{"formula": "BrClN2Ti2", "sg": "#25", "xc": "PET-OMat-S+D3(BJ) (machine-learned potential)", "E_form [eV per atom]": -1.64}
{"formula": "MoO9W2", "sg": "#123", "xc": "revPBE", "remark": "doubtful: it includes the strain energy of another functional's geometry", "E_form [eV per atom]": -1.90}
{"formula": "NbO4Ru", "sg": "#119", "xc": "PBE", "E_form [eV per atom]": -1.73}
{"formula": "RuS4Si", "sg": "#65", "xc": "PET-OMat-S (machine-learned potential)", "E_form [eV per atom]": -0.24}
{"formula": "Cd2SeTe", "sg": "#166", "xc": "PBE", "E_form [eV per atom]": -0.36}
{"formula": "Br6K5Rb", "sg": "#12", "xc": "PBEsol", "E_form [eV per atom]": -1.86}
{"formula": "AlLi2Ru", "sg": "#216", "xc": "PBEsol", "E_form [eV per atom]": -0.11}
{"formula": "GeRu4Sn3", "sg": "#146", "xc": "LDA", "remark": "doubtful: it includes the strain energy of another functional's geometry", "E_form [eV per atom]": -0.09}